Simulation summary

clean (110) surface of tungsten, reaction Ru(EtCp)2 → C14H17Ru* + H* (by C-H scission; Ru(EtCp)2 = bis(ethylcyclopentadienyl)ruthenium) at a full inhibitor layer of butanethiol (bound by BuSH → C4H9* + S* + ½ H2; 2.7 per nm²), less one molecule per cell,, 1.48 nm² surface unit cell, gas-phase pressure of 10 Pa by transition-state theory on optB88-vdW//r²SCAN+rVV10 (remark: not checked against measurements; a spectator ligand has slipped on or left its metal; no path to this product was searched; with estimated vibrations) => log10 of the reverse rate constant in s⁻¹ at 250 °C -0.4